DFT results

| compound | space group | case | method | result |
|---|---|---|---|---|
| Sr2GeO4 | P21/c | Si substituting for O (site 3 of 4), 1 in 16 | HSE | lattice constant a 5.917 Å; lattice parameter b 7.720 Å; c-axis length 11.82 Å; average distance from the impurity site to its closest neighbour 1.862 Å; volume change per atom 9.869 % |
| (010)-oriented gadolinium disilicate surface | P21/c | t_film = 11.0 Å | r²SCAN | maximum spin magnetic moment on a single atom 6.919 Bohr magnetons |
| MnRhTe | F-43m | - | GGA-PBEsol | lowest q = 0 optical phonon frequency ν_opt (minus sign if imaginary) 169.1 cm⁻¹ |
| MgPb4S4Se | C2/m | substitutional As on the Se site, 1 of 5 replaced | HSE | computed largest energy gap near the Fermi level 0.995 eV; computed HOMO-LUMO gap 0.000 eV |
| (100)-oriented TaGeSb surface | P4/nmm | t_film = 11.1 Å | HISS+SOC | work function Φ 4.50 eV |
| Cs3MnI5 | I4/mcm | neutral I interstitial, supercell of 36 atoms | GGA-PBEsol | total spin moment ms of the cell 19 Bohr magnetons; maximum spin magnetic moment on a single atom 4.301 Bohr magnetons |
| Y4Ir4Ga | C2/m | neutral Y vacancy (6-fold site), supercell of 27 atoms | r²SCAN | density of electronic states g(E) within roughly 0.4 eV on either side of the Fermi level 0.552 states/eV per atom |
| ZnInGa | P4/nmm | - | r²SCAN | cell volume per atom 19.6 Å³/atom |